[r2SCAN+rVV10] Hf2Pd2SnSb (P-4m2): atomic volume = 20.9 Å3/atom
[an optimally tuned hybrid (PBE-based)] GaGeH3CO3 (R-3): SR exact-exchange weight from optimal tuning = 27.9 %, Wannier function spread (tuning orbital) = 0.93 Å²
[r²SCAN] Rb3Sc8S12 (P-3m1): formation energy = -2.08 eV/atom
[r²SCAN] Li2AuSc2O4Cl(0001) (R-3m): E_surf = 0.57 J m⁻²
[r2SCAN+U] LiGdMg2Mo6O16 (P3m1): atomic volume = 11.6 Å3/atom
[r²SCAN] Y3IrTe2 (C2/m): volumetric mass density = 7.07 g/cm3, signed distance to the hull of all other phases (positive above) = 37 meV/atom, atomization energy per atom = 5.36 eV/atom, N(EF) = 0.55 per eV per atom
[r²SCAN] TiNbIr2B5 (P-3m1): formation energy = -0.61 eV/atom
[r²SCAN] K3Nb2O6F (I4/mmm): bulk elastic modulus = 98 GPa
[r²SCAN] Mn2Pd5Pb (C2/m): volumetric mass density = 11.06 g/cm3, signed distance to the hull of all other phases (positive above) = 26 meV/atom, atomization energy per atom = 4.13 eV/atom, N(EF) = 0.19 per eV per atom
[HSE] SiC (P-3m1): calculated minimum vertical gap between the valence and conduction bands = 4.09 eV [lab value: SiC (3C, F-43m): smallest direct gap = 5.8 eV (X5v-X1c critical point transition, assigned with band calculation, reflectivity)]
[r²SCAN] Ba3Mo2O7 (I4/mmm): volumetric mass density = 6.68 g/cm3, signed distance to the hull of all other phases (positive above) = -5 meV/atom, atomization energy per atom = 5.79 eV/atom
[r²SCAN] Mg5Rh2Pt4Sn(106) (P4/mmm) (remark: on (106), S next to Mg and Rh, H to Rh): H2S dissociated-state energy with the fragments next to each other (r2SCAN meta-GGA) = -2.18 eV
[r²SCAN] LuHf2Pt3Sn2Bi (P-4m2): atomic volume = 22.2 Å3/atom
[RPBE] Mn2Fe7Si3(101) (P21/m) (remark: on (101), next to Fe, Mn and Si): dissociative chemisorption energy of N2 with fragments on neighbouring sites at the RPBE level = -0.75 eV
[HSE] Mg8MoSn7Sb16 (P-4): calculated VBM–CBM gap = 0.86 eV
[r²SCAN] Ta3B2C2 (R-3m): net spin moment = 0.00 μB/atom
[GGA-PBEsol] Zr3Ir3SiP2 (P-62m): formation energy = -1.21 eV/atom
[r2SCAN+rVV10] Ga2CrSe4 (P-3m1) (remark: the magnetic order is undecided): maximum local magnetic moment = 3.47 μB, magnetization = 0.27 T, absolute value of the spin polarization at EF = 71 %, magnetic energy difference ΔE = E_other − EFM (lowest-energy other order) = 2 meV per magnetic atom
[r²SCAN] Hf3Zr9O23 (P1), neutral missing zirconium atom: M_tot(with vacancy) − M_tot(pristine) = 0.00 μB
[HSE] GdAl23GeSi5O48 (P1): calculated VBM–CBM gap = 5.98 eV
[r²SCAN] KGaTi3O8 (P2/m): bulk elastic modulus = 141 GPa
[r2SCAN+U] Gd7Cu16ZnO32 (P1) (remark: the magnetic order is undecided): net spin moment = 0.11 μB/atom
[r²SCAN] Sr6Mn2TiGe3O18 (P3m1): formation energy = -2.67 eV/atom
[r2SCAN+rVV10] CsZn4Ga5Te3Se9 (P1): atomic volume = 26.3 Å3/atom
[r2SCAN+rVV10] TaIBr3(001) (C2/m), against: TiO2: ionisation energy I at the semilocal level = 6.13 eV, semilocal electron affinity χ = E_vac − EC = 4.97 eV
[r²SCAN] MnFeSi (Pnma): G-modulus = 83 GPa, E = 214 GPa
[r²SCAN] Li7CuF8 (Fm-3m): volumetric mass density = 3.20 g/cm3, signed distance to the hull of all other phases (positive above) = 90 meV/atom, atomization energy per atom = 4.23 eV/atom
[r2SCAN+U] Ag3VO4 (P-43n): formation energy = -1.18 eV/atom
[r²SCAN] Ti4Ni3Pd9 (Amm2): net spin moment = 0.00 μB/atom
[r²SCAN] Ti2CoNi2Ga (P-3m1): volumetric mass density = 7.39 g/cm3, signed distance to the hull of all other phases (positive above) = 9 meV/atom, atomization energy per atom = 4.87 eV/atom, N(EF) = 0.47 per eV per atom
[r²SCAN] Sm3Ni3Sb4(100) (I-43d), spin polarisation off: E_surf = 1.10 J m⁻²
[HSE06+D3] Cs3AsSe4 (Pnma): atomic volume = 36.2 Å3/atom